First-principles data

Ba4Po3S in Pm-3m, #221 was studied in MGGAC, where its CBM effective mass equals 0.39 mₑ.

Within HSE06+D3(BJ), Lu3ScC2F4 in Cm, #8 (remark: doubtful) is found to have a CBM effective mass of 0.54 mₑ.

Mg5CdHfO8 in Immm, #71 was studied in r2SCAN+D3(BJ), where its CBM effective mass equals 0.35 mₑ.

Within r2SCAN+SOC, RaSrSe2 in R-3m, #166 is found to have a CBM effective mass of 0.42 mₑ.

Li2ZnGeS4 in I-42m was studied in DFT-HSE06 (remark: doubtful), where its CBM effective mass equals 0.29 mₑ.

ZnCdBr4 in P2221, #17 was studied in DFT-r2SCAN, where its CBM effective mass equals 0.39 mₑ.

Within DFT-r2SCAN, LaHgPO in P4/nmm is found to have a CBM effective mass of 0.25 mₑ.

InGa5P4As2 in P3m1, #156 was studied in DFT-r2SCAN, where its CBM effective mass equals 0.10 mₑ.

Within TASK, CsKS in R-3m is found to have a CBM effective mass of 0.45 mₑ.

Within SOGGA, ZnInGaSe2STe in P1 is found to have a CBM effective mass of 0.14 mₑ.

CsAlTe2 in I4/mcm, #140 was studied in DFT (LDA) (remark: doubtful), where its CBM effective mass equals 0.35 mₑ.

Within DFT-PBEsol, Rb2Sb2SSe3 in P1, #1 is found to have a CBM effective mass of 0.48 mₑ.

Within DFT-PBEsol, YTlSSe in P-6m2 (remark: doubtful) is found to have a CBM effective mass of 0.46 mₑ.

K2NaTa3O9 in P-3m1, #164 was studied in r2SCAN-L, where its CBM effective mass equals 0.43 mₑ.

KLaSi2O6 in Fm-3m, #225 was studied in BEEF-vdW, where its CBM effective mass equals 0.31 mₑ.

AuScTe2 in I-42d, #122 was studied in DFT-r2SCAN, where its CBM effective mass equals 0.65 mₑ.

Within DFT-r2SCAN, Al2Ga2Sb3As in P3m1, #156 is found to have a CBM effective mass of 0.08 mₑ.

AlB2P2Sb in P3m1 was studied in DFT-HSE06, where its CBM effective mass equals 0.35 mₑ.

Within DFT-r2SCAN, LaYTl2Te4 in P2/m, #10 is found to have a CBM effective mass of 0.65 mₑ.

Within DFT-PBEsol, Cu2InAlSSe3 in P1, #1 is found to have a CBM effective mass of 0.07 mₑ.

AgMgVSO3 in P1 was studied in DFT-r2SCAN, where its CBM effective mass equals 2.60 mₑ.

Mg4TiSiO8 in F-43m was studied in SCAN+rVV10 (remark: doubtful), where its CBM effective mass equals 3.75 mₑ.

Within rVV10, Ge2SO3 in Cm is found to have a CBM effective mass of 0.28 mₑ.

Cu2HgCl2Br2 in C2, #5 was studied in MVS, where its CBM effective mass equals 0.34 mₑ.